Computed values

r2SCAN+rVV10 predicts that the reaction Si-Si + NH3 → Si-NH2 + H-Si of one molecule with one Si-Si bond in a-SiOₓ (x = 1.5, Si44O66 model) (at one 2.36 Å bond picked for a low product, with the attacked Si bonded to 2 O and 2 Si, and the leaving Si to 2 O and 2 Si at angles of 97°, 115° and 117° to the bond, with the molecule beside it, before it reacts) (remark: the glass is a bond-switching model) has a distance from the attacked Si to the leaving Si of 2.47 Å, a distance from the attacked Si to the molecule's N of 2.10 Å, a distance from the molecule's N to the transferred H of 1.02 Å and a distance from the leaving Si to the transferred H of 5.04 Å.
r2SCAN+rVV10 gives the reaction Si-Si + H2O → Si-OH + H-Si of one molecule with one Si-Si bond in hydrogenated amorphous silicon carbide (a-SiC:H, 42 at.% H, Si40C44H60 cell) (at one 2.4 Å bond picked as typical, with the attacked Si bonded to 1 H, 1 C and 2 Si, and the leaving Si to 3 C and 1 Si at angles of 89°, 111° and 119° to the bond, with the molecule beside it, before it reacts) (remark: the glass is a bond-switching model) a distance from the attacked Si to the leaving Si of 2.40 Å, a distance from the attacked Si to the molecule's O of 4.49 Å, a distance from the molecule's O to the transferred H of 0.97 Å and a distance from the leaving Si to the transferred H of 4.66 Å.
r2SCAN+rVV10 gives the reaction Si-Si + H2 → Si-H + H-Si of one molecule with one Si-Si bond in H12Si108 model of a-Si:H with 10% H (at one 2.43 Å bond picked for a low product, with the attacked Si bonded to 4 Si, and the leaving Si to 4 Si at angles of 62°, 91° and 119° to the bond, in the product) (remark: a learned potential made the glass) a distance from the attacked Si to the leaving Si of 3.37 Å, a distance from the attacked Si to the molecule's attacking H of 1.50 Å, a distance from the molecule's attacking H to the transferred H of 5.00 Å and a distance from the leaving Si to the transferred H of 1.50 Å.